crystal & space group & case & functional & remark & result \\
\hline
ZrSn₂SSe₅ & Cm, #8 & neutral V_Sn center (next to 6 Se), calculated in a cell of 27 atoms & HSE06+D3(BJ) & doubtful: the cell, or its vacuum, may be too small for this result & calculated largest spacing between adjacent energy levels near the Fermi level 0.350 eV; calculated electronic gap between occupied and empty levels 0.000 eV \\
PdPtSn & P31m & neutral C interstitial, 27-atom cell & GAM & - & density of states within about 0.4 eV of the Fermi energy 0.269 states/eV per atom \\
(101̄0)-oriented Mg₆ZnIn₂ surface & P6̄2m, #189 & 7.0 Å thick film & PET-OMat-S (machine-learned potential) & - & surface energy γ 0.59 J/m^2 \\
ThPbI₆ & P3̄1c, #163 & - & HSE06 & - & calculated largest spacing between adjacent energy levels near the Fermi level 3.048 eV; calculated electronic gap between occupied and empty levels 3.048 eV \\
Sr4Zn & I4/mmm & Ga substituting for Zn, 1 in 5 & HSE06 & - & energy of substitution -0.50 eV \\
In₂GaAl₂N₅ & F222, #22 & - & r²SCAN & - & mean atomic volume 12.5 Å^3/atom \\
ScAlGe & C2/m, #12 & - & r²SCAN & - & minimum interatomic distance 2.559 Å \\
1T-TiSe2 & P-3m1 & Ge substituting for Se, 1 in 18 & rev-vdW-DF2 & - & density of states within about 0.4 eV of the Fermi energy 0.466 states/eV per atom \\